DFT results

- 4H-SiC, substitutional Ga on the Si site paired with substitutional S on the C site, 4H, q = +1, Si site with 4 C at 1.89–1.90 Å and C site with 4 Si at 1.89 Å: DFT (r2SCAN) mean Bader charge per atom for 3 C atoms lying 4.1 Å from the defect center -2.77 e
- Si-O bond scission in Si(OSiH3)(CH3)2-OSiH3 (low-k SiCOH cluster model) by aqueous HF2⁻ in the presence of NH4⁺, associative mechanism, 3 additional explicit waters, preformed etchant complex at 1 mol/L: PBE0-D3(BJ)/SMD//B3LYP-D4 (remark: this method missed its lab check) activation free energy at 25 °C (largest rise from the reactants or any earlier minimum) 80.8 kJ mol⁻¹, log10(k_Eyring/s⁻¹) per bond at 25 °C with 1 mol/L pre-associated etchant -1.4
- reaction Mo((CH3)3CN)2(N(CH3)2)2* → Mo((CH3)3CN)2(N(CH3)2)* + N(CH3)2* on Si-terminated tetragonal MoSi2(112) precovered with 4.8 CH3 per nm², surface cell area 1.65 nm²: optB88-vdW//rev-vdW-DF2 (remark: the same calculation in rev-vdW-DF2 missed its lab check on clean surfaces' barriers; the surface itself rearranges; the layer rearranges into a higher form than its reference, and a lower one may exist) forward activation barrier from the adsorbed reactant 1.81 eV, saddle-point energy with respect to the gaseous reactant 0.95 eV
- O DB with two Hf back bonds near the amorphous HfO2/monolayer MoS2 interface, 1.5 Å into the amorphous HfO2 from interface 2, total charge 0, reaction: O-H + H′2 → O-H′ + HH′: RPBE (remark: one path at one site in one model; may include a change elsewhere in the stack; not checked against measurements) forward activation energy 1.84 eV, E_a,rev 1.52 eV, reaction energy ΔE_r (E_FS − E_IS) 0.32 eV